Within r²SCAN, MnAu$_{6}$Zn (P4/mmm) is found to have a net magnetic moment of 0.00 μB per atom.
Within r²SCAN+U, Na$_{10}$Cu$_{6}$MgO$_{12}$ (Cm) (remark: the magnetic order is undecided) is found to have a net magnetic moment of 0.21 μB per atom.
Within r²SCAN+rVV10, Th$_{2}$OsH$_{3}$O$_{2}$ (Immm) is found to have a net magnetic moment of 0.00 μB per atom.
Within r²SCAN, BaSiBi (P1) is found to have a net magnetic moment of 0.00 μB per atom.